crystal, symmetry, system, method, result
orthorhombic Pt2W, Immm, "r²SCAN geometry, a < b < c setting", LAK, "specific Sharvin conductance, (111) plane 1.02 ×10¹⁵ S/m²"
D022 Ni3Ta, I4/mmm, r2SCAN-relaxed structure, r2SCAN+SOC, "specific Sharvin conductance, (001) plane 0.514 ×10¹⁵ S/m²; specific Sharvin conductance, (100) plane 0.554 ×10¹⁵ S/m²; specific Sharvin conductance, (110) plane 0.603 ×10¹⁵ S/m²; specific Sharvin conductance, (101) plane 0.546 ×10¹⁵ S/m²; specific Sharvin conductance, (111) plane 0.592 ×10¹⁵ S/m²"
C36 NbZn2, P63/mmc, r2SCAN structure, r2SCAN+SOC, "specific Sharvin conductance, (0001) plane 0.249 ×10¹⁵ S/m²; specific Sharvin conductance, (10-10) plane 0.237 ×10¹⁵ S/m²; specific Sharvin conductance, (11-20) plane 0.241 ×10¹⁵ S/m²; specific Sharvin conductance, (10-11) plane 0.238 ×10¹⁵ S/m²"
CsCl-type AuY, -, r2SCAN-relaxed structure, r2SCAN meta-GGA, "specific Sharvin conductance, (001) plane 0.564 ×10¹⁵ S/m²; specific Sharvin conductance, (110) plane 0.619 ×10¹⁵ S/m²; specific Sharvin conductance, (111) plane 0.632 ×10¹⁵ S/m²"